First-principles data

With HSE06, we obtain for C(O)-P(Si) in quartz (silicon dioxide) [P3₂21] (net spin 1 μB at charge +2 and 2 μB at charge +1, in a metastable form at charge +1) (remark: one charge is never the lowest (negative U); it has rearranged away from the named sites; a lower electronic state was found; the pair isn't bound at some charges; one vibration describes it poorly; such values missed their lab check) a SHR in charge state +2, from the geometry of charge state +1 of 73, an effective phonon frequency ħΩ for charge state +2 in the +2/+1 configuration coordinate diagram of 24 meV, a SHR in charge state +1, from the geometry of charge state +2 of 160, an effective phonon frequency ħΩ for charge state +1 in the +2/+1 configuration coordinate diagram of 16 meV and a spectral width of the emission at T = 0 K (h⁺ capture, initial q = +1) of 0.52 eV.

With r2SCAN+rVV10, we obtain for a Pca2_1 Hf₀.₅Zr₀.₅O₂(001) ferroelectric capacitor with Si-terminated CoSi₂(001) electrodes under short-circuit boundary conditions (8 cation planes thick, ordered alloy, fluorite-type CoSi2 strained to fit the film, abrupt single-domain model, polarization counted from cubic fluorite, with 1/2 O added for each outermost cation at its top interface, polarized toward the top interface) (remark: the same calculation in HSE06 missed its lab check; the electrode is strained by up to 5.1%) an n-type Schottky barrier with polarisation pointing away from the interface of 1.47 eV, a conduction-band offset from the electrode Fermi level (P toward the interface) of 1.04 eV, a hole barrier height for polarization directed away from the interface of 3.12 eV and a hole SBH at the interface on the head side of the polarization vector of 3.54 eV.

Calculations on Fᵢ in ruthenium oxide [P4₂/mnm] (most stable site, F next to 3 Ru and 4 O, host O displaced off the lattice sites, F taken from F2 gas) with r²SCAN (remark: not checked against measurements; run without spin, though r2SCAN would give the crystal moments) yield a dissolution energy neglecting zero-point vibrations of 1.75 eV and a heat of solution with zero-point correction of 1.79 eV.

With rev-vdW-DF2, we obtain for the CoH(PF₃)₄* → Co(PF₃)₄* + H* step on Si-terminated CoSi₂(111) at a CH₃ precoverage of 4.0 nm⁻² (1.49 nm² cell) (remark: this method missed its lab check on clean surfaces' barriers; the saddle has no imaginary mode on a rigid slab) an intrinsic activation energy of the surface step, from the adsorbed reactant of 0.34 eV, a TS energy vs. gas-phase reactant of -0.13 eV and a ΔETS relative to the clean surface (gas-phase reference for both) of -0.46 eV.

With LAK ΔSCF on r2SCAN geometries, we obtain for an O atom (of a hydroxyl; neighbours Zn at 2.15 Å (which has 4 O), In at 2.22 Å (6 O), Zn at 2.33 Å (5 O); H at 0.968 Å; 0.97 Å from the defect) at interstitial H (charge -1; as a hydroxyl; nearest metals Zn at 2.5 Å, Zn at 2.8 Å, In at 2.8 Å, In at 2.8 Å and Zn at 2.8 Å) in In-Ga-Zn oxide (amorphous, 5:1:3 metal atomic ratio) (remark: a learned potential made the glass; it may ionize in a larger cell; metals trap two of the electrons, and in HSE06 such forms are almost never as stable as charge +1; includes a lasting rearrangement of the glass; without the cell's charged background, about 0.2 eV higher per unit of positive charge) a ΔBE(O 1s) relative to the O mean in the defect-free film of 1.32 eV.

With HSE06 (relaxed in HSE06), we obtain for self-trapped holes (a peroxide at charge +2) in amorphous In-Ga-Zn oxide (In:Ga:Zn = 1:1:4) (remark: a learned potential made the glass; not checked against measurements, and a related check on crystals missed) a standard deviation over sites at the top of the valence band of the effective correlation energy U of 0.33 eV.

Calculations on Au(Si)-Mnᵢ in diamond cubic silicon [Fd3̄m] (charge 0, spin 2, about Cs symmetry, nucleus: Si with 4 Si at 2.32 to 2.43 Å and 1 Mn at 2.50 Å, 2.5 Å from the atom with the most spin) with HSE06 (remark: sensitive to the k-mesh; the isotropic part lacks core polarization) yield a ²⁹Si isotropic hyperfine coupling constant of 4.45 MHz and a b(²⁹Si) (A∥ = a + 2b) of 1.25 MHz.

Calculations on an H atom (neighbours Zn at 1.71 Å (which has 3 O), Zn at 1.76 Å (4 O), Zn at 1.93 Å (4 O); nearest O at 2.40 and 2.54 Å) at interstitial H (charge -1; as H on metal; nearest metals Zn at 1.7 Å, Zn at 1.8 Å, Zn at 1.9 Å, Zn at 2.4 Å and Ga at 3.1 Å) in amorphous In-Ga-Zn oxide (In:Ga:Zn = 1:3:6) with HSE06 on r2SCAN geometries (remark: such values missed their lab check, which had only other elements; a learned potential made the glass; usually not the lowest form at this charge; includes a lasting rearrangement of the glass) yield a NQCC C_Q for ²H of 0.038 MHz and an asymmetry parameter of the nuclear quadrupole interaction of 0.89.

Calculations on the reaction Ni(iPr-dad)2(g) + 6 N2H4(g) → Ni(s) + 16 HCN(g) + 20 H2(g) (iPr-dad: 1,4-diisopropyl-1,4-diazabutadiene) with ωB97M(2) with measured sublimation enthalpies (remark: the same calculation in ωB97M-V missed its lab check) yield a change in enthalpy on reaction, ΔH, at 298 K of 16.72 eV.

With r²SCAN, we obtain for a •In≡P2O dangling bond with an added H, near the Al₂O₃/InP(001) interface with In termination (0.3 Å into the InP from interface 2, the lower cation-terminated (001) face of InP against Al2O3) (remark: one site in one model; this method missed its lab check) an In-H bond length, charge state 0 of 1.748 Å, a harmonic In-H stretching-mode wavenumber (q = 0) of 1695 cm^-1, a fundamental In-H stretch frequency (anharmonic), charge state 0 of 1643 cm^-1, a harmonic ω(In-D) at charge state 0 of 1204 cm^-1 and an In-D stretch frequency including anharmonicity, defect charge 0 of 1178 cm^-1.

With r²SCAN, we obtain for an added Ir atom in a-La₂Si₂O₇ (charge +1, mean over cells) (remark: not checked against measurements; a learned potential made the glass; a lower path may be missing) an activation barrier for moving 10 Å from the ground-state site of 2.82 eV.

Calculations on the reaction Ru(PhEt)(chd)* + O* → Ru(PhEt)* + cyclo[CH(O)CH2CH2CHCHCH]* on Ru(10-15) (PhEt: ethylbenzene, chd: 1,3-cyclohexadiene) with harmonic transition-state theory on r2SCAN+rVV10//rev-vdW-DF2 (remark: the same calculation in rev-vdW-DF2 missed its lab check on barriers; a bond is so stretched that an adsorbate may be little more than its pieces; an adsorbate's ring lies on the surface, and has nearly left its metal; the saddle is only one stage's, and another may be higher; the barrier may be too low, as DFT didn't follow the whole path; the barrier may be far too high, as the path may not begin at the reactant's lowest pose; the path may not begin at the reactant's pose; DFT didn't follow the whole path; the saddle is mainly another motion than the bond's breaking) yield a log10 of the forward rate constant in site⁻¹ s⁻¹ at 200 °C and unit coverages of -18.8, a log10 of the forward rate constant in site⁻¹ s⁻¹ at 300 °C and unit coverages of -13.3 and a log10 of the forward rate constant in site⁻¹ s⁻¹ at 400 °C and unit coverages of -9.5.